{"compound": "Sn2HfSSe5", "space_group": "No. 8", "method": "rev-vdW-DF2", "density of states within about 0.2 eV of the Fermi level [states/eV per atom]": 0.138}
{"compound": "hafnium chromium nitride (Hf2CrN3)", "space_group": "No. 164", "system": "(10-10)-oriented surface, 11.0 Å thin film", "method": "RPBE", "density of states within about 0.2 eV of the Fermi level [states/eV per atom]": 0.405, "spin polarisation near the Fermi level [%]": 0.25, "largest spin moment on one atom [μB]": 2.068}
{"compound": "NiPdGeSi", "space_group": "No. 26", "system": "(0 1 0)-oriented surface, 17.7 Å thin film", "method": "LDA", "density of states within about 0.2 eV of the Fermi level [states/eV per atom]": 0.373}
{"compound": "ordered InAs0.5Sb0.5", "space_group": "No. 156", "system": "neutral antisite Sb on the In sublattice (next to 1 As and 3 Sb), 36 atoms per supercell, pure elements as reference", "method": "MACE-MPA-0+D3(BJ) (machine-learned potential)", "defect formation energy [eV]": 1.1}
{"compound": "ordered ScAl0.25Ga0.75O3", "space_group": "No. 146", "method": "PBEsol", "energy of formation [eV/atom]": -2.9}
{"compound": "SiGe", "space_group": "Imm2", "system": "neutral Ge-on-Si antisite, under -1.2% of biaxial strain in the (110) plane, 32-atom cell", "method": "PBE", "mean outward shift of the defect site's first shell of neighbours [Å]": 0.043, "largest shift of a host atom [Å]": 0.044}
{"compound": "EuCd2As2", "space_group": "P-3m1", "system": "(0001) surface, 7.1 Å film", "method": "PBEsol", "net moment [μB/atom]": 1.4}
{"compound": "titanium aluminum arsenide (TiAlAs)", "space_group": "No. 43", "system": "(0 1 0)-oriented surface, 4.4 Å thin film", "method": "r2SCAN+rVV10", "remark": "doubtful: it includes the strain energy of another functional's geometry", "surface energy [J/m2]": 1.6}
{"compound": "2H-indium arsenide", "system": "(10-10)-oriented surface, 14.9 Å thin film", "experimental value": "InAs (F-43m): electron affinity = 4.9 eV (300 K)", "method": "HSE06+D3(BJ)", "electron affinity [eV]": 4.2}
{"compound": "ordered Ga2Sn0.5Si0.5O5", "space_group": "No. 38", "system": "neutral O monovacancy (site 4 of 6), 48 atoms per supercell, pure elements as reference", "method": "PBE+D3", "remark": "doubtful: it includes the strain energy of another functional's geometry", "defect formation energy [eV]": 4.5}
{"compound": "ordered Na0.5Li0.5TaO3", "space_group": "No. 146", "method": "LDA", "hole mass (harmonic mean over directions) [m_e]": 2.424}
{"compound": "CoAgAl4", "space_group": "R-3m", "system": "Ga substituting for Co, 1 in 4", "method": "PBE", "lattice constant a [Å]": 4.180, "lattice constant c [Å]": 20.78, "mean distance from the doped site to its 8 nearest neighbours [Å]": 2.642, "change in volume per atom [%]": 2.441}